First-principles data

Compound; Symmetry; System; Method; Remark; Result
O_i near the SiO2/Si3N4 interface; -; 5.8 Å into the amorphous SiO2 from interface 1, bonded to 1 O + 1 Si at charge 0, bonded to 2 Si at charge -2; HSE06; "one site in one model; its depth differs with its charge; this method missed its lab check"; isotropic O-17 hyperfine coupling of the atom with the most spin (charge state -1) -42.0 MHz
substitutional F at the O site in a-InGaZnO with In:Ga:Zn = 1:3:6; -; at an O site originally bonded to Ga at 1.82 Å, Zn at 1.87 Å, Zn at 1.94 Å; r2SCAN; "a learned potential made the glass; not checked against measurements; one site in one model"; Fermi level, counted upwards from the conduction band minimum, at which the ion takes two electrons and parts into a neutral O vacancy and a distant ion (charge +1) 0.18 eV
amorphous In-Zn oxide (In:Zn = 5:1); -; "In atom (bonded to 5 O and 1 H; to 5 O without the defect; 2.36 Å from the defect) at interstitial H (charge -1; as H on metal; nearest metals Zn at 1.7 Å, In at 2.2 Å, In at 2.4 Å, Zn at 3.1 Å and In at 3.1 Å)"; HSE06 on r²SCAN geometries; "such values missed their lab check, which had only other elements; a learned potential made the glass; usually not the lowest form at this charge; includes a lasting rearrangement of the glass; the sign means little, as η is near 1"; quadrupole coupling C_Q of ¹¹⁵In 236 MHz
zincblende GaAs; #216; N(As)–Sn(Ga) complex, charge 0, spin 1/2, about C3v symmetry, nucleus: As with 4 Ga at 2.46 Å, 8.27 Å from the atom with the most spin, mean of 3 alike; r²SCAN on HSE06 geometries; "a mean over unlike nuclei or directions; the isotropic part lacks core polarization; in a test radical the isotropic part was over 25% off the all-electron value"; "isotropic ⁷⁵As hyperfine coupling a 58.2 MHz; axial ⁷⁵As hyperfine coupling b (A∥ = a + 2b) 5.11 MHz"
baddeleyite-type HfO2; -; Ca(Hf)–Si(Hf) complex, charge -1, spin 1/2, about C1 symmetry, nucleus: O with 1 Si at 1.83 Å and 2 Hf at 2.12 Å, 2.48 Å from the atom with the most spin; HSE06; this charge is never the stable one; "isotropic ¹⁷O hyperfine coupling a -2.95 MHz; axial ¹⁷O hyperfine coupling b (A∥ = a + 2b) -3.24 MHz; quadrupole coupling eQVzz/h of ¹⁷O -2.86 MHz; field-gradient asymmetry η 0.80; net spin on the atom (in its Voronoi cell) 0.017 electrons; net p spin on the atom (in its PAW sphere) 0.015 electrons"
W2C; #162; zinc diffusion via vacancies, on W's site, paired with a vacancy of W; optB86b-vdW on r²SCAN geometries; not checked against measurements; solute-vacancy binding energy (positive if they attract) 0.14 eV
tetragonal polymorph of HfO2 (P42/nmc) with 12.5% of its cations replaced by Y, one cation plane normal to the polar phase's b axis being filled before the adjacent one is started, and 3.12% of its O sites left vacant to balance the charge; -; stress-free, Hf28Y4O62 cell; r2SCAN; the tetragonal cell is distorted, and is tetragonal only on average; "shortest edge of the pseudocubic cell 5.117 Å; middle edge of the pseudocubic cell 5.123 Å; longest edge of the pseudocubic cell 5.152 Å"
clean Ag(111) single-crystal surface; -; ordered monolayer of the phosphonic acid C6H6F9O3P (R-PO(OH)2 → RPO3H* + ½ H2, R = 1H,1H,2H,2H-perfluorohexyl), 3.47 molecules per nm², 1 per cell; r²SCAN+rVV10 on rev-vdW-DF2 geometries; "this kind of calculation missed its lab check; such changes were mostly too negative"; change in work function on coating 1.24 eV
OH-terminated amorphous SiO2 (4.1 OH nm⁻²); -; "reaction O-H* + O-Al(OMe)2* → (O)2Al(OMe)* + MeOH (later ligand exchange; following O-H* + Al(OMe)3 → O-Al(OMe)2* + MeOH; the grafted Al is bonded to one O and one OH of the surface), 1.45 nm² cell"; r²SCAN+rVV10; one patch of a glass that a learned potential made; "highest occupied level of the slab (before the step, relative to vacuum) -6.61 eV; lowest unoccupied level of the slab (before the step, relative to vacuum) -1.88 eV; change in the cell's outward dipole (at the transition state, from the surface before the step) 0.14 e Å"
CH2N* dissociating to CH2* + N* on Al/Cu-terminated η2-CuAl(001) (b < c < a); -; -; harmonic transition-state theory on optB88-vdW//rev-vdW-DF2; "the same calculation in rev-vdW-DF2 missed its lab check on barriers; a structure isn't fully relaxed"; "log10 of the forward rate constant in s⁻¹ (200 °C) -5.4; log10 of the forward rate constant in s⁻¹ (300 °C) -2.1; log10 of the forward rate constant in s⁻¹ (400 °C) 0.2"
Au_1 on Zn(0001); -; -; transition-state theory on r²SCAN+rVV10; "this method missed its lab check on barriers; the prefactor is assumed, and may be tenfold off"; "rate per path of exchange with a surface atom (25 °C) 2.1 s⁻¹; rate per path of exchange with a surface atom (100 °C) 480 s⁻¹; rate per path of exchange with a surface atom (250 °C) 240000 s⁻¹; rate per path of exchange with a surface atom (400 °C) 7.5e+06 s⁻¹"
S-covered Si(100) at 10.2 S atoms/nm², starting from the clean p(2×2) buckled-dimer surface; -; reaction S(g) → S(surface), 1.18 nm² cell; HSE06//r²SCAN+rVV10; "r2SCAN+rVV10 missed its lab check on metals; a rebuilt layer, which a real surface needn't reach"; mean reaction energy (from zero up to this coverage) -4.45 eV
Ni3Si; #221; tungsten diffusion via vacancies, on Ni's site, paired with a vacancy of Ni; r2SCAN; not checked against measurements; solute-vacancy binding energy (positive if they attract) 0.25 eV
reaction ScCl3* + SiH3* → ScCl2* + SiH3Cl* on Sc/Si-terminated ScSi(010) (axes c < a < b); -; -; optB88-vdW//rev-vdW-DF2; this method puts whole depositions too far uphill; reaction energy (each species adsorbed separately) 2.31 eV
the reaction Ir(C2H4)2(Cp)* → Ir(C2H4)(Cp)* + C2H4* on Ir(211) precovered with 5.5 H per nm²; -; 1.82 nm² cell; optB88-vdW//rev-vdW-DF2; "the same calculation in rev-vdW-DF2 missed its lab check on clean surfaces' barriers; the clean surface was searched harder than the layer; the clean surface's value is doubtful"; energy of the transition state less that on the clean surface, both relative to the gas 1.92 eV
wurtzite AlN; #186; Mg(Al)–Mg(Al) complex, charge +1, spin 3/2, about C1 symmetry, nucleus: Mg with 4 N at 1.97 to 2.12 Å, part of the defect, 2.09 Å from the atom with the most spin; DD-PBE0 on HSE06 geometries; the isotropic part lacks core polarization; "isotropic ²⁵Mg hyperfine coupling a 6.31 MHz; axial ²⁵Mg hyperfine coupling b (A∥ = a + 2b) 0.78 MHz"